monoclinic Sr4PSbI2 in P2/m was studied in DFT (r2SCAN) (remark: doubtful), where its electron effective mass m* equals 0.41 mₑ.

the orthorhombic MnAl (100) surface in Pmma (21.3 Å film) was studied in DFT (PBEsol), where its magnetization M equals 1.15 Bohr magnetons per atom.

In on the Ga site in tetragonal Ti3MoGa2 in P4/mmm (1 in 8) was studied in hybrid DFT (HSE06), where its DOS within ~0.4 eV of EF equals 0.417 states/eV per atom.

The (010) surface of Mg2La3Au3Sn in Amm2 (6.5 Å film) was studied in DFT (r2SCAN), where its surface energy γ equals 1.12 J/m².

Within HSE12, a neutral vacant Sc site in cubic ScNi4Cu in F-43m (24-atom cell) is found to have a DOS within ~0.4 eV of EF of 0.541 states/eV per atom.

Within DFT-LDA, N on the S site in rhombohedral Cs4SSe in R-3m (1 in 4) (remark: doubtful: it includes the strain energy of another functional's geometry) is found to have a substitution energy of 5.26 eV.

Within DFT (PBEsol), rhombohedral Sc2MnMoO6 in R3 (remark: doubtful) is found to have a DOS within ~0.4 eV of EF of 0.368 states/eV per atom, a spin polarization around the Fermi energy of -75.36 % and a highest spin moment of any atom of 4.082 μ_B.

The (110) surface of Zr3In2Al in P4/mmm (8.7 Å film) was studied in DFT (r2SCAN), where its vacuum work function equals 3.86 eV.